Calculated properties

Measurements on FeTlSe2 (C2/m) find a band gap of 0.68 eV (electrical conductivity vs temperature). At the r2SCANh level, FeTlSe2 (C2/m) shows a r2SCANh band gap of 1.78 eV and a difference between the direct and fundamental band gaps (r2SCANh) of 0.17 eV.
At the r²SCAN level, OsVTa (I4mm) shows a formation enthalpy of -0.4 eV/atom.
According to r²SCAN, calcite lutetium orthoborate (remark: without LO-TO splitting) has a maximum zone-center phonon frequency (no LO-TO splitting) of 1248 1/cm.
At the r2SCAN+rVV10, from the optical spectrum level, GaInS (P-3m1) shows an intraband plasma frequency of 4.75 eV.
At the r2SCAN+rVV10 level, HfNiS2 (P3m1) shows a density of 7.56 g cm⁻³, an energy above the convex hull of competing phases of 19 meV per atom and a cohesive energy Ec of 5.77 eV/atom.
According to r²SCAN, Ti2MgNH (R3m) has an energy above the convex hull of competing phases of 106 meV per atom and a density of states at the Fermi level of 0.40 per eV per atom.
At the r2SCAN+rVV10 level, Dy4O3Cl6 (P-31m) (remark: 4f moments left out) shows a net magnetization of 0.0 μB per atom.
At the r2SCAN+rVV10 level, LaRh3Ga2 (P6/mmm) shows a density of 9.39 g cm⁻³, an energy above the convex hull of competing phases of -62 meV per atom, a cohesive energy Ec of 5.49 eV/atom and a density of states at the Fermi level of 0.53 per eV per atom.
According to r2SCAN+rVV10, MoPb12S2 (R3m) has an atomic volume of 28 Å³/atom.
According to r²SCAN, KTi3Bi3Te (Fmm2) has an atomic volume of 26 Å³/atom.
According to r²SCAN, strontium chlorite (C2) has a formation enthalpy of -0.8 eV/atom.
According to a symmetry test for piezoelectricity, InHI2 (Immm) has a maximum energy harvesting figure of merit e31,f²/ε of 0.0 GPa, a hydrostatic charge constant (dh) of 0.0 pC/N, a maximum shear piezoelectric coefficient of 0.0 pC/N and a max. thickness-shear k² of 0.0 %.
At the r²SCAN level, AlBaKF6 (F-43m) shows a maximum zone-center phonon frequency without the nonanalytic correction of 613 1/cm, a wavenumber of the most intense infrared absorption band of 613 1/cm, a relative contribution of the strongest band to the total infrared intensity of 53 %, a maximum IR mode intensity of 1096 km/mol per formula unit and a total integrated infrared absorption intensity per unit volume of 16.06 km/mol per Å³.
At the PBEsol level, BaPd5P3 (Cmcm) shows a direction-averaged CLTE (PBEsol, full QHA, T = 300 K) of 14.8 ppm/K and a PBEsol thermal expansion mode cancellation ratio −α_neg/α_pos at 300 K of 0.0 %.
At the HSE06 level, AuCuCl4 (C2/c) shows a computed minimum direct band gap of 1.11 eV.
At the G₀W₀@r2SCAN (with r2SCAN's spin-orbit coupling added) level, B1 calcium monotelluride shows a computed lowest direct G₀W₀ quasiparticle gap including SOC of 4.14 eV and a computed direct QP gap minus fundamental QP gap (G_0W_0, SOC included) of 1.23 eV.
At the phonons alone in r2SCAN, at 300 K level, ThAcP2 (R-3m) shows an electron mean free path λ at 300 K (r2SCAN) of 11.2 nm.
As measured, Ta3Bi7O18 (phase not stated) has a density of 9.395 g/cm³ (from XRD lattice parameters). According to r²SCAN, Ta3Bi7O18 (C2/m) has a density of 9.33 g cm⁻³, an energy above the convex hull of competing phases of 4 meV per atom and a cohesive energy Ec of 5.27 eV/atom.
According to r²SCAN, Ba3I5Cl (Amm2) has a r2SCAN electronic dielectric constant of 4.00.
According to r²SCAN, Ti2TcB2 (Cmmm) has a formation enthalpy of -0.9 eV/atom.
According to r2SCAN+U, Li10Ni2Mn3O15 (C2/m) has a density of 4.05 g cm⁻³ and an energy above the convex hull of competing phases of 1 meV per atom.
At the HSE06 level, filled β-cristobalite-type TaCsN2 shows an atomic volume of 22 Å³/atom.
According to r²SCAN, Ra3Ga2N4 (Pnna) has a density of 8.27 g cm⁻³, an energy above the convex hull of competing phases of -6 meV per atom and a cohesive energy Ec of 3.81 eV/atom.
According to r2SCAN+rVV10, TaNi2Te2 (C2/m) (without spin polarization) has a formation enthalpy of -0.3 eV/atom.
According to r2SCAN+rVV10, BiAgNa2 (P6_3/mmc) has a density of 5.69 g cm⁻³, an energy above the convex hull of competing phases of 39 meV per atom, a cohesive energy Ec of 2.30 eV/atom and a density of states at the Fermi level of 0.02 per eV per atom.
According to r2SCAN, from the optical spectrum, Hf4ON4 (I4/m) (wavelength: 633, thickness: 10) has an intraband plasma frequency of 4.99 eV.
At the Boltzmann equation in r2SCAN level, lithium monophosphide (P2_1/c) (temperature: 300) shows an isotropic average of the lattice thermal conductivity at 300 K at the r2SCAN level of 2.1 W m-1 K-1, a 300 K lattice thermal conductivity (LTC) in the lowest-κ direction from r2SCAN Boltzmann transport calculations of 1.47 W m-1 K-1, a r2SCAN Boltzmann-transport lattice thermal conductivity anisotropy (highest/lowest direction) at 300 K of 2.02, a r2SCAN average phonon linewidth-to-frequency ratio at 300 K of 4.7 % and an off-diagonal fraction κOD/κL at 300 K (BTE, r2SCAN) of 20 %.
According to r²SCAN, Re4ScSi2 (Cmmm) has a density of 12.57 g cm⁻³, an energy above the convex hull of competing phases of 98 meV per atom, a cohesive energy Ec of 6.60 eV/atom and a density of states at the Fermi level of 0.61 per eV per atom.
According to r2SCAN+D4, Hf2NbS6H (Cm) has a formation enthalpy of -1.4 eV/atom.
At the r2SCAN+rVV10 level, Na2KBP2 (C2/m) shows a computed minimum direct band gap of 2.40 eV.
According to r²SCAN, Li3BrCl2 (P-3m1) has a net magnetization of 0.0 μB per atom.
According to PBEsol, InMg5 (P-3m1) has an electron-phonon resistivity at 300 K of 5 μΩ-cm.